Q: What does PBE give for a neutral Hf-on-Ag antisite (6-fold site) in Ag2HfWS6 [R3] (30-atom cell)?
A: The mean outward NN displacement Δr around the defect is -0.091 Å and the greatest distance moved by any host atom is 0.470 Å.

Q: What does PBE+D3(BJ) give for Bi2SSeTe [R3m, No. 160] (remark: without LO-TO splitting)?
A: The highest Γ-point phonon frequency is 205 1/cm.

Q: What does BLYP give for a film with its surfaces parallel to the (0001) planes of Ru (film thickness ~11 Å)?
A: The theoretical band gap is 0.00 eV.

Q: What does PBE+D3(BJ) give for Hf2ZrS6 [P-3m1]?
A: The length of lattice vector a is 3.615 Å and the c-axis length is 17.22 Å.

Task: estimate the rev-vdW-DF2 result for a two-dimensional crystal of CrTaSe4 [Pmn2_1, No. 31] (1L).
Answer: enthalpy of formation -0.55 eV/atom

Q: What does MACE-MPA-0 (machine-learned potential) give for HfTi2SiO8 [Pm, No. 6]?
A: The ω_max(Γ) of the simulation cell is 832.8 1/cm.

Q: What does LDA give for a neutral Mo vacancy in MoRu3 [P63/mmc] (24-atom cell)?
A: The density of states within about 0.4 eV of the Fermi energy is 1.001 states/eV per atom.

Task: estimate the HSE06@PBE result for the (001) surface of gamma-LiAlO2 (t_film = 6.3 Å).
Answer: VBM depth below vacuum 7.67 eV

Task: estimate the r2SCAN result for the (010) surface of Ga3PAs2 [Imm2] (17.8 Å film).
Answer: VBM depth below vacuum 5.27 eV

Task: estimate the PBEsol result for the (100) surface of CoNi2Si6 [Immm] (5.7 Å film) (remark: doubtful).
Answer: density of states within about 0.2 eV of the Fermi energy 0.509 states/eV per atom

Q: What does PBEsol give for the (010) surface of Zn2SSe [Cm, No. 8] (t_film = 7.8 Å)?
A: The surface energy is 0.45 J/m^2.

Task: estimate the r2SCAN result for Ta3NbO10 [Pm].
Answer: length of lattice vector a 5.624 Å, unit-cell edge length b 3.563 Å, c-axis length 12.06 Å, ρ_calc 5.466 g/cm³, average nearest-neighbor distance ⟨dNN⟩ 1.859 Å and conventional-cell β 90.02 °